We ran DFT-HSE06 on Li8CoN3 [C2/m] and found that its calculated energy gap is 1.48 eV.

We ran DFT-HSE06 on monoclinic IrMgNa2O4 [P2/m] and found that its calculated energy gap is 1.25 eV.

When monoclinic BiNb2O6 [C2/m] is calculated with DFT-r2SCAN, the calculated energy gap is 0.00 eV.

When tetragonal BrCl5Cs2Os [I4mm] is calculated with DFT-HSE06, the calculated energy gap is 1.49 eV.

We ran DFT-HSE06 on orthorhombic Cl7Tl3V2 [Cmmm] and found that its calculated energy gap is 2.94 eV.

When tetragonal CaFSbZn [P4/nmm] is calculated with DFT-HSE06, the calculated energy gap is 0.91 eV.

We ran DFT-r2SCAN on TaNb2As [I-4] and found that its calculated energy gap is 0.00 eV.

We ran r2SCAN+rVV10 on C16H18N4O2 [P-1] and found that its calculated energy gap is 3.55 eV.

We ran DFT-HSE06 on C14H17N3S [P-1] and found that its calculated energy gap is 2.42 eV.

We ran DFT-HSE06 on Cs2LiAcCl6 [Fm-3m] and found that its calculated energy gap is 6.62 eV.

We ran DFT-r2SCAN on orthorhombic AuSc2Si3 [Fmmm] and found that its calculated energy gap is 0.00 eV.

We ran DFT-r2SCAN on monoclinic B6Ho4O15 [C2/c] (remark: 4f levels left out) and found that its calculated energy gap is 6.14 eV.

We ran DFT-HSE06 on Sr3AgSbO6 [R-3c] and found that its calculated energy gap is 3.50 eV.

When monoclinic PdPt3Te8 [C2/m] is calculated with DFT-HSE06, the calculated energy gap is 0.00 eV.

When triclinic C11H12ClNO4S [P-1] is calculated with DFT-HSE06, the calculated energy gap is 3.72 eV.

When orthorhombic AgS4SnY [Imma] is calculated with DFT-HSE06, the calculated energy gap is 0.90 eV.